Zn3S2Se(110) slab in Cmc2_1, no. 36, 3.8 Å thick film | PBEsol+D3(BJ) | calculated band gap 2.98 eV